Simulation summary

At the r2SCAN level, an O atom (bonded to 3 Ga at 1.83 to 1.97 Å) (the higher in coupling of 2 such) in amorphous multicomponent oxide with In, Ga and Zn cations in a mole ratio of 1:4:1 (undefected host, quenched structure no. 7) (remark: such values missed their lab check; a learned potential made the glass) shows a ¹⁷O quadrupolar coupling constant C_Q of 5.52 MHz and an asymmetry parameter of the nuclear quadrupole interaction of 0.22.

According to r2SCAN, aluminum replacing carbon (Al$_\text{C}$) in 4H-SiC [P6$_3$mc] (cubic-like C lattice site (k), N↑ − N↓ = 1 at charge +2 and 2 at charge +1 (moments in μB), local-minimum but not lowest-energy structure at charge +1) (remark: the same atoms are lower as another defect; the spin is unsure; this method missed its lab check) has a double donor level (+1/+2) above E$_v$ of 0.63 eV and a double donor level (+1/+2) below E$_c$ of 1.98 eV.

According to HSE06 ΔSCF, a Si atom (bonded to 1 O at 1.67 Å and 3 N at 1.69 to 1.71 Å; 1.6 Å from the defect's centre; 1.4 Å into the amorphous Si2N2O from the interface) at an N vacancy (charge +1; 0.7 Å into the amorphous Si2N2O from the interface) in a stack of Si2N2O on Si(001) (remark: atoms' shifts narrowly missed their lab check; one small model of the interface; atoms move off their sites; the frozen core made Si's shifts 12% too large in test molecules) has a Si 2p core-level shift relative to the same atom in the defect-free structure of 0.52 eV.

At the HSE06 ΔSCF on r²SCAN+rVV10 geometries level, a surface Ga atom (bonded to 4 O, and to O of the adsorbate; 1.9 Å below the adsorbate-free surface's top heavy atom) beside the adsorbed product of the step OH* + MeSO3H → O3SMe* + H2O on hydroxylated β-Ga2O3(010), with 5.8 terminal OH and 5.8 bridging OH per nm² (coverage 0.73 per nm²) (remark: its lab check passed, but had no case like this; its calibration, in a metal, may not carry over; the product may have lower forms) shows a Ga 2p3/2 core-level binding energy (CLBE, from the surface's pre-adsorption vacuum level, aligned to one measured peak) of 1123.18 eV.